Computed values

hexagonal Hf3TiAl3 intermetallic [P6mm] by r2SCAN meta-GGA => formation energy -0.46 eV per atom
rhombohedral thulium scandium oxide (TmScO3) [R-3], (02-21) face by r2SCAN meta-GGA => surface energy 1.55 J/m²
tetragonal lead neodymium sulfide (PbNd2S4) [I-42d], (211) face by r2SCAN meta-GGA => surface energy 0.64 J/m²
orthorhombic Pt2GeP2S [Pca21] by HSE06 hybrid DFT => volume 16.1 Å³ per atom
(100) tetragonal Be3SiAs2Se2 surface [P-4m2] by r2SCAN meta-GGA (remark: may be polar) => surface energy 0.86 J/m²
tetragonal zinc beryllium telluride (ZnBeTe2) [I-42d] by HSEsol => static dielectric constant 9.1
orthorhombic sodium cuprate(III) (NaCuO2) [Pnma] by r2SCAN+U => net magnetic moment 0.00 μB per atom
Zn2BiSb3 [P21/c] by AMSET without the carriers' screening of phonons (r2SCAN's bands fitted to HSE06's, with spin-orbit coupling) => Seebeck coefficient with 10¹⁹ electrons per cm³ at 900 K by AMSET -372 μV/K, rate at which polar phonons scatter electrons in the pure crystal at 900 K 33.9 per ps, share of polar phonons in the pure crystal's scattering of electrons at 900 K 82 %, conductivity with 10¹⁹ electrons per cm³ at 900 K by AMSET 106 S/cm
SbTe2 [P-3m1] by r2SCAN meta-GGA => root-mean-square Fermi velocity 10.59 10⁵ m/s, plasma frequency along a 6.92 eV, plasma frequency along b 6.92 eV, plasma frequency along c 8.09 eV
rhombohedral nickel(IV) oxide (NiO2) [R-3m] by r2SCAN meta-GGA => net magnetic moment 0.00 μB per atom
Be2B2O5 [Cmc21] by r2SCAN meta-GGA => electronic permittivity by r2SCAN 2.89
tetragonal AISe by DD-RSH-CAM with spin-orbit coupling => calculated excess of the least direct gap over the band gap by DD-RSH-CAM 0.00 eV
La9Sc7O24 [P-1] by r2SCAN meta-GGA => static dielectric constant 37.9
cubic strontium tin oxide (Sr3SnO4) [I-43m] by HSE06 hybrid DFT => calculated band gap 2.53 eV
(10-12) α-aluminum orthoarsenate surface by r2SCAN meta-GGA => surface energy 0.86 J/m²
orthorhombic holmium yttrium ruthenium boride (HoYRu2B4) [Pmc21] by r2SCAN meta-GGA => spread of the superconducting gap over the Fermi surface in r2SCAN 47 %, coherence length without defects in r2SCAN 5 nm, London penetration depth without defects in r2SCAN 138 nm, product of λ and the phonons' mean square energy in r2SCAN 1587 meV², logarithmic mean energy of the phonons that couple in r2SCAN 25.1 meV, thermodynamic critical field at 0 K 372 mT
trigonal ZnAlON [P3m1] by r2SCAN meta-GGA => net magnetic moment 0.00 μB per atom
Mg3ZnGe4As8 [P-4] by r2SCAN+rVV10 => density 4.46 g/cm³, energy above competing phases 19 meV/atom, cohesive energy 3.29 eV/atom
tetragonal zircon bismuth vanadium tetraoxide by r2SCANh => calculated band gap 3.60 eV
GaAlB2O6 [C2/c] by r2SCAN meta-GGA => density 4.59 g/cm³, energy above competing phases 50 meV/atom, cohesive energy 6.19 eV/atom
Rb3LuGe2O7 [P63/mmc], (10-11) surface by r2SCAN meta-GGA (remark: may be polar) => surface energy 0.98 J/m²
(301) orthorhombic Al3BS6 surface [Pmn21] by r2SCAN meta-GGA => surface energy 0.39 J/m²
rhombohedral MgB2N2 [R-3m] by r2SCAN+rVV10 => net magnetic moment 0.00 μB per atom
rhombohedral Sc7Se6S [R-3] by r2SCAN meta-GGA => density 4.85 g/cm³, energy above competing phases 25 meV/atom, states at Fermi level 0.39 per eV per atom
tetragonal cadmium antimonide (CdSb2) [I4122], temperature: 600, bands: hse06, carriers: electrons, doping: 19 by strained cells' levels (r2SCAN, without spin-orbit coupling) => electrons' deformation potential 3.4 eV
tetragonal beryllium orthosilicate (Be2SiO4) [I-42d], temperature: 300 by Boltzmann equation in r2SCAN => mean lattice thermal conductivity at 300 K by the Boltzmann equation in r2SCAN 85.16 W/(m K), lattice thermal conductivity in its worst direction at 300 K by the Boltzmann equation in r2SCAN 84.29 W/(m K), ratio of the best direction's lattice thermal conductivity to the worst's at 300 K by the Boltzmann equation in r2SCAN 1.02, mean width of the phonons, as a share of their frequency, at 300 K by the Boltzmann equation in r2SCAN 0.31 %, share of the lattice thermal conductivity that is tunnelling between modes at 300 K by the Boltzmann equation in r2SCAN 0.73 %
rhombohedral ScSiS3 [R-3] by r2SCAN meta-GGA => density 2.54 g/cm³, energy above competing phases 46 meV/atom, cohesive energy 4.91 eV/atom
monoclinic platinum rhenium oxide (Pt2ReO4) [C2/m] by a learned potential, on a structure that the potential relaxed and DFT didn't => volume by a learned potential, on a structure that it relaxed and DFT didn't 11.76 Å³ per atom, formation energy by a learned potential, on a structure that it relaxed and DFT didn't -0.878 eV per atom, energy above rivals by a learned potential, on a structure that it relaxed and DFT didn't 152 meV per atom
GaSCl [P3m1], bands: hse06, direction: fastest, kelvin: 300, field: 100, length: 50 by ensemble Monte Carlo (on r2SCAN's valleys corrected by HSE06) => maximum drift velocity of electrons 1.33 10⁷ cm/s, field at which electrons reach 90% of their maximum velocity 96 kV/cm, field at the electrons' peak velocity 130 kV/cm, fall of the electrons' velocity between the field of its maximum and twice that field 23 %, drift velocity of electrons at 100 kV/cm 1.23 10⁷ cm/s, mean energy of electrons at 100 kV/cm 0.133 eV
Ni2BeZn [P4/mmm] by r2SCAN meta-GGA => density 7.86 g/cm³, energy above competing phases 10 meV/atom, cohesive energy 3.98 eV/atom, states at Fermi level 0.26 per eV per atom
LiSn4 [P-6m2] by r2SCAN meta-GGA => volume 25.1 Å³ per atom
rhombohedral NbAl6 intermetallic [R-3] by r2SCAN meta-GGA => formation energy -0.11 eV per atom